First-principles data

At the PET-OMat-S (machine-learned potential) level, KLiPdCl6 in No. 149 shows an elastic modulus C44 of 6.37 GPa, a Poisson's ratio ν_H in the Hill approximation of 0.296, a speed of sound (longitudinal, polycrystalline) of 3.070 km/s, a S-wave velocity of the polycrystalline material of 1.654 km/s and a Debye temperature (elastic) of 181.4 K.
According to AM05, AgMgRhH6 in F-43m has an elastic modulus C44 of 19.72 GPa, a Poisson's ratio ν_H in the Hill approximation of 0.379, a speed of sound (longitudinal, polycrystalline) of 4.397 km/s, a S-wave velocity of the polycrystalline material of 1.941 km/s and a Debye temperature (elastic) of 322.5 K.